{"compound": "Zr10Ga6C", "space_group": "P-31m, trigonal", "system": "Ti_Zr (site 3 of 3), 5% Ti", "method": "r2SCAN+SOC", "DOS within ~0.4 eV of EF [states/eV per atom]": 0.751}
{"compound": "TiTaRu2", "space_group": "Cmmm, orthorhombic", "system": "neutral V_Ta (next to 8 Ru, 4 Ta and 2 Ti), 24-atom cell", "method": "r²SCAN", "DOS within ~0.4 eV of EF [states/eV per atom]": 0.394}
{"compound": "Ba3Au3Ag2", "space_group": "P2_1/m, monoclinic", "method": "rev-vdW-DF2", "DOS within ~0.4 eV of EF [states/eV per atom]": 0.439}
{"compound": "PdSn4", "space_group": "C2/m, monoclinic", "system": "Pt_Pd, 1 in 6", "method": "GGA-PBEsol", "DOS within ~0.4 eV of EF [states/eV per atom]": 0.449}